compound  space group  method  calculated lowest direct bandgap [eV]  calculated electronic band gap E_g with SOC included [eV]
triclinic C16H14N2O3S2  P-1  HSE06  3.57  3.51